Calculated properties

At the rev-vdW-DF2 level, C at the coincidence interface of Cu(111) with two sheets of 2H-MoS2 (one solute atom per 1.04 nm², matched at 19:12 surface cells, rotated by 6.6°, MoS2 strained by -0.2% and -0.2%) (remark: not checked against measurements; an idealized interface, with no sites tried inside the MoS2) shows a minimum segregation energy over all sites, relative to an interstitial site in bulk Cu (negative if bound) of -0.22 eV.